Calculated properties

Task: estimate the r2SCAN+rVV10 result for BiGaBa$_2$As (space group P2$_1$/m).
Answer: average volume per atom 35.6 Å³ per atom

Q: What does r²SCAN give for V$_2$TaAg$_2$S$_6$ (space group P$\bar{1}$)?
A: The average volume per atom is 19.9 Å³ per atom.

Task: estimate the r²SCAN result for Ga$_4$NiTi$_5$ (space group P4/mmm).
Answer: average volume per atom 15.0 Å³ per atom

Q: What does r²SCAN give for Sr2YMg (space group P4mm)?
A: The average volume per atom is 40.6 Å³ per atom.

Task: estimate the r²SCAN result for GaCu$_2$ (space group P$\bar{6}$2m).
Answer: average volume per atom 12.6 Å³ per atom

Task: estimate the r2SCAN+rVV10 result for NaKCs$_4$Sb$_2$ (space group P$\bar{6}$m2).
Answer: average volume per atom 46.9 Å³ per atom

Q: What does r²SCAN give for PtPd$_{12}$Fe$_3$ (space group P4/mmm)?
A: The average volume per atom is 14.5 Å³ per atom.

Q: What does r²SCAN give for Os$_3$Sc$_2$Pa (space group P$\bar{3}$m1)?
A: The average volume per atom is 17.9 Å³ per atom.

Task: estimate the r²SCAN result for Mg$_2$K$_2$CsF$_7$ (space group I4/mmm).
Answer: average volume per atom 14.9 Å³ per atom

Task: estimate the r²SCAN result for ZnRhZr$_2$ (space group P4/mmm).
Answer: average volume per atom 18.0 Å³ per atom

Task: estimate the r2SCAN+rVV10 result for LaTl$_2$RbCl$_6$ (space group R3).
Answer: average volume per atom 34.5 Å³ per atom

Task: estimate the r²SCAN result for Nb$_2$Zr (space group I4/mmm).
Answer: average volume per atom 19.7 Å³ per atom

Task: estimate the r²SCAN result for Ga$_7$Pt$_{12}$Ba$_2$ (space group P$\bar{6}$).
Answer: average volume per atom 17.5 Å³ per atom

Task: estimate the r²SCAN result for RhZnF$_5$ (space group C2/c).
Answer: average volume per atom 12.6 Å³ per atom

Q: What does r²SCAN give for CaLa2YRu (space group P4/mmm)?
A: The average volume per atom is 34.9 Å³ per atom.

Q: What does r²SCAN give for Al$_3$AgSc$_2$ (space group Fmmm)?
A: The average volume per atom is 18.6 Å³ per atom.

Task: estimate the r2SCAN+rVV10 result for Sr2La4P3O2 (space group I4/mmm).
Answer: average volume per atom 24.9 Å³ per atom

Task: estimate the r2SCAN+rVV10 result for Cd$_5$PoS$_4$ (space group I$\bar{4}$m2).
Answer: average volume per atom 27.2 Å³ per atom

Q: What does r²SCAN give for Zn$_4$HfMg (space group P6/mmm)?
A: The average volume per atom is 16.5 Å³ per atom.

Task: estimate the r²SCAN result for CuAc$_2$O$_4$ (space group I4/mmm).
Answer: average volume per atom 15.8 Å³ per atom

Q: What does r²SCAN give for Ga$_2$AuY$_5$ (space group I4/mcm)?
A: The average volume per atom is 25.8 Å³ per atom.

Task: estimate the r2SCAN+rVV10 result for CdAg$_2$GeCl$_6$ (space group R3).
Answer: average volume per atom 23.8 Å³ per atom

Task: estimate the r²SCAN result for Ga$_3$Pd$_2$Ca (space group P6/mmm).
Answer: average volume per atom 17.8 Å³ per atom

Q: What does r²SCAN give for CaNa$_4$Si$_2$Se$_6$ (space group C2)?
A: The average volume per atom is 24.8 Å³ per atom.